Computed values

## Zr2MgAg2F14 (C2/m, #12)
r2SCAN results
n-type DOS effective mass: 6.6 m_0
effective density of states in the conduction band at 300 K: 4.3e+20 per cm³
energy distance to the next-lowest conduction band with the same spin orientation: 0.06 eV
hole eff. mass: 4.9 m_0
hole density-of-states effective mass: 7.5 m_0
effective DOS N_v (T = 300 K): 5.2e+20 per cm³

## C24H22O4 (P-1)
r²SCAN+rVV10 results
n-type DOS effective mass: 4.6 m_0
effective density of states in the conduction band at 300 K: 2.5e+20 per cm³
energy difference between the first and second conduction bands: 0.21 eV
hole eff. mass: 7.9 m_0
hole density-of-states effective mass: 7.3 m_0
effective DOS N_v (T = 300 K): 5e+20 per cm³

## Ca3P14 (P21/c)
r2SCAN results
n-type DOS effective mass: 1.4 m_0
effective density of states in the conduction band at 300 K: 4.3e+19 per cm³
energy difference between the first and second conduction bands: 0.00 eV
hole eff. mass: 1.2 m_0
hole density-of-states effective mass: 1.2 m_0
effective DOS N_v (T = 300 K): 3.1e+19 per cm³

## WHfSrO6 (P-31c, #163)
r2SCAN results
n-type DOS effective mass: 2.1 m_0
effective density of states in the conduction band at 300 K: 7.9e+19 per cm³
energy difference between the first and second conduction bands: 0.03 eV
hole eff. mass: 3.5 m_0
hole density-of-states effective mass: 6.9 m_0
effective DOS N_v (T = 300 K): 4.6e+20 per cm³

## AuNaO (I4/mmm, #139)
r2SCAN results
n-type DOS effective mass: 0.94 m_0
effective density of states in the conduction band at 300 K: 2.3e+19 per cm³
energy difference between the first and second conduction bands: 1.33 eV
hole eff. mass: 2.0 m_0
hole density-of-states effective mass: 1.9 m_0
effective DOS N_v (T = 300 K): 6.6e+19 per cm³

## CoRb2S2 (Ibam, #72)
r²SCAN+rVV10 results
n-type DOS effective mass: 15 m_0
effective density of states in the conduction band at 300 K: 1.4e+21 per cm³
energy distance to the next-lowest conduction band with the same spin orientation: 0.05 eV
hole eff. mass: 3.8 m_0
hole density-of-states effective mass: 12 m_0
effective DOS N_v (T = 300 K): 1.1e+21 per cm³

## CsAsCl6 (C2/c, #15)
r²SCAN+rVV10 results
n-type DOS effective mass: 1.8 m_0
effective density of states in the conduction band at 300 K: 5.8e+19 per cm³
energy difference between the first and second conduction bands: 0.00 eV
hole eff. mass: 4.0 m_0
hole density-of-states effective mass: 4.0 m_0
effective DOS N_v (T = 300 K): 2e+20 per cm³

## SnSi2O6 (C2/c, #15)
r2SCAN results
n-type DOS effective mass: 0.50 m_0
effective density of states in the conduction band at 300 K: 8.8e+18 per cm³
energy difference between the first and second conduction bands: 2.06 eV
hole eff. mass: 4.8 m_0
hole density-of-states effective mass: 8.9 m_0
effective DOS N_v (T = 300 K): 6.7e+20 per cm³

## La3Y5O12 (P1)
r2SCAN results
n-type DOS effective mass: 0.64 m_0
effective density of states in the conduction band at 300 K: 1.3e+19 per cm³
energy difference between the first and second conduction bands: 0.56 eV
hole eff. mass: 5.6 m_0
hole density-of-states effective mass: 5.5 m_0
effective DOS N_v (T = 300 K): 3.2e+20 per cm³

## RhF3 (Cmc2_1, #36)
r2SCAN results
n-type DOS effective mass: 3.0 m_0
effective density of states in the conduction band at 300 K: 1.3e+20 per cm³
energy difference between the first and second conduction bands: 0.00 eV
hole eff. mass: 4.7 m_0
hole density-of-states effective mass: 7.1 m_0
effective DOS N_v (T = 300 K): 4.8e+20 per cm³

## CdKCs3Cl6 (R-3c, #167)
r²SCAN+rVV10 results
n-type DOS effective mass: 0.53 m_0
effective density of states in the conduction band at 300 K: 9.6e+18 per cm³
energy difference between the first and second conduction bands: 0.64 eV
hole eff. mass: 11 m_0
hole density-of-states effective mass: 15 m_0
effective DOS N_v (T = 300 K): 1.5e+21 per cm³

## CuNa3Cl6 (R-3m, #166)
r²SCAN+rVV10 results
n-type DOS effective mass: 2.9 m_0
effective density of states in the conduction band at 300 K: 1.3e+20 per cm³
energy distance to the next-lowest conduction band with the same spin orientation: 0.18 eV
hole eff. mass: 1.1 m_0
hole density-of-states effective mass: 2.4 m_0
effective DOS N_v (T = 300 K): 9.3e+19 per cm³

## InBiNa4O6 (C2, #5)
r2SCAN results
n-type DOS effective mass: 0.40 m_0
effective density of states in the conduction band at 300 K: 6.4e+18 per cm³
energy difference between the first and second conduction bands: 3.75 eV
hole eff. mass: 11 m_0
hole density-of-states effective mass: 24 m_0
effective DOS N_v (T = 300 K): 3e+21 per cm³

## Nb3SBr6Cl (P3m1, #156)
r²SCAN+rVV10 results
n-type DOS effective mass: 7.0 m_0
effective density of states in the conduction band at 300 K: 4.6e+20 per cm³
energy difference between the first and second conduction bands: 0.67 eV
hole eff. mass: 7.3 m_0
hole density-of-states effective mass: 11 m_0
effective DOS N_v (T = 300 K): 8.7e+20 per cm³

## SrBa3O4 (Cmmm, #65)
r2SCAN results
n-type DOS effective mass: 0.65 m_0
effective density of states in the conduction band at 300 K: 1.3e+19 per cm³
energy difference between the first and second conduction bands: 0.08 eV
hole eff. mass: 1.0 m_0
hole density-of-states effective mass: 3.3 m_0
effective DOS N_v (T = 300 K): 1.5e+20 per cm³

## C9H9NO2 (P-1, #2)
r²SCAN+rVV10 results
n-type DOS effective mass: 4.4 m_0
effective density of states in the conduction band at 300 K: 2.3e+20 per cm³
energy difference between the first and second conduction bands: 0.06 eV
hole eff. mass: 19 m_0
hole density-of-states effective mass: 16 m_0
effective DOS N_v (T = 300 K): 1.5e+21 per cm³

## TiI4O12 (P-1, #2)
r2SCAN results
n-type DOS effective mass: 1.0 m_0
effective density of states in the conduction band at 300 K: 2.5e+19 per cm³
energy difference between the first and second conduction bands: 0.19 eV
hole eff. mass: 2.5 m_0
hole density-of-states effective mass: 4.2 m_0
effective DOS N_v (T = 300 K): 2.1e+20 per cm³

## Re2ZrK2N6 (C2/m, #12)
r2SCAN results
n-type DOS effective mass: 1.0 m_0
effective density of states in the conduction band at 300 K: 2.5e+19 per cm³
energy difference between the first and second conduction bands: 1.53 eV
hole eff. mass: 1.8 m_0
hole density-of-states effective mass: 2.4 m_0
effective DOS N_v (T = 300 K): 9.3e+19 per cm³

## Ni2Ag5F12 (C2/m, #12)
r²SCAN+U results
n-type DOS effective mass: 6.0 m_0
effective density of states in the conduction band at 300 K: 3.7e+20 per cm³
energy distance to the next-lowest conduction band with the same spin orientation: 0.01 eV
separation between E_c↑ and E_c↓: 0.04 eV
hole eff. mass: 14 m_0
hole density-of-states effective mass: 16 m_0

## MnCdPbF6 (P-31c, #163)
r²SCAN+U results
n-type DOS effective mass: 0.42 m_0
effective density of states in the conduction band at 300 K: 6.9e+18 per cm³
energy distance to the next-lowest conduction band with the same spin orientation: 0.75 eV
separation between E_c↑ and E_c↓: 0.17 eV
hole eff. mass: 2.7 m_0
hole density-of-states effective mass: 2.4 m_0

## C26H30N4S4 (P-1, #2)
r²SCAN+rVV10 results
n-type DOS effective mass: 6.9 m_0
effective density of states in the conduction band at 300 K: 4.6e+20 per cm³
energy difference between the first and second conduction bands: 1.15 eV
hole eff. mass: 1.9 m_0
hole density-of-states effective mass: 4.4 m_0
effective DOS N_v (T = 300 K): 2.3e+20 per cm³

## Ca2AsCl (C2/c, #15)
r²SCAN+rVV10 results
n-type DOS effective mass: 1.1 m_0
effective density of states in the conduction band at 300 K: 2.9e+19 per cm³
energy difference between the first and second conduction bands: 0.00 eV
hole eff. mass: 0.85 m_0
hole density-of-states effective mass: 0.94 m_0
effective DOS N_v (T = 300 K): 2.3e+19 per cm³

## NdBiO4 (P2/c)
r2SCAN results
n-type DOS effective mass: 0.43 m_0
effective density of states in the conduction band at 300 K: 7.2e+18 per cm³
energy difference between the first and second conduction bands: 1.58 eV
hole eff. mass: 3.6 m_0
hole density-of-states effective mass: 4.1 m_0
effective DOS N_v (T = 300 K): 2.1e+20 per cm³

## HgCsAsCl6 (P312, #149)
r²SCAN+rVV10 results
n-type DOS effective mass: 1.3 m_0
effective density of states in the conduction band at 300 K: 3.7e+19 per cm³
energy difference between the first and second conduction bands: 0.79 eV
hole eff. mass: 13 m_0
hole density-of-states effective mass: 10 m_0
effective DOS N_v (T = 300 K): 8.4e+20 per cm³